With PET-OMAD-S (machine-learned potential), we obtain for HfZrGe2 (space group Pmc21) a lowest optical-branch frequency at the BZ center (negative for an imaginary mode) of 92.16 cm^-1.
Calculations on BeZnS2 (010) (space group Pmc21) (12.5 Å thick layer) with r²SCAN yield an E_vac − E_CBM of 2.65 eV.
Calculations on a neutral calcium vacancy defect (Vac_{Ca}) in SrCaMgPAs (space group Cmc21) (60-atom host supercell) with HSE06 yield a calculated widest band gap in the vicinity of the Fermi level of 1.716 eV.
Calculations on La8Pt2Se2Te3S (space group C2/m) with HSE06 yield an electronic density of states near the Fermi level (within about 0.4 eV) of 0.540 states/eV per atom.
With HSE06, we obtain for Mg2Zr2Ti (space group I4/mmm) a calculated E_g of 0.00 eV.
Calculations on a tantalum-on-yttrium substitution (Ta_{Y}) in LaYPd6 (space group P4/mmm) (1 out of 4) with r²SCAN (remark: doubtful) yield an energy of substitution of 1.56 eV.
Calculations on a (110)-oriented film of FeP4 (around 9 angstroms thick, outermost phosphorus swapped out for antimony) with LDA yield an ionization potential (IP) of 4.68 eV.
With r²SCAN, we obtain for TaSiC2 (space group Cm) an electronic density of states near the Fermi level (within about 0.2 eV) of 0.309 states/eV per atom.
Calculations on a neutral nickel vacancy defect (Vac_{Ni}) in CrNi2 (space group I4/mmm) (27-atom host supercell) with r2SCAN+rVV10 yield an electronic density of states near the Fermi level (within about 0.4 eV) of 1.102 states/eV per atom.
Calculations on ordered Ta0.5Nb0.5MoP2 (space group P3m1) with MACE-MPA-0 (machine-learned potential) yield a bulk elastic modulus of 218 GPa.
Calculations on Ga2Al6N7P (space group P3m1) with PBEsol yield a bulk elastic modulus of 171 GPa.
With r2SCAN-L, we obtain for MgY2Rh4P3 (space group C222) an electronic density of states near the Fermi level (within about 0.4 eV) of 0.453 states/eV per atom.
Calculations on a sheet of RaGa2Br6 (space group R3) (1 layer) with rVV10 yield a reciprocal of the direction-averaged inverse hole effective mass of 6.585 mₑ.
Calculations on MgCu2F8 (space group I422) with r2SCANh yield a calculated widest band gap in the vicinity of the Fermi level of 2.857 eV and a calculated E_gap (HOMO-LUMO) of 2.857 eV.
With r²SCAN, we obtain for SrZnOTe (100) (space group Cmc21) (10.6 Å thick layer) an E_vac − E_CBM of 2.43 eV.
Calculations on YbCu2 (space group P63/mmc) with r²SCAN yield a unit-cell parameter a of 5.175 Å and a cell parameter along the c axis of 8.415 Å.